Simulation summary

Within HSEsol, a (11-20) film of KZrTe₂ (ca. 8 Å thick, in the ordered crystal's own setting, outermost K sites occupied by Rb) is found to have a work function of 3.21 eV.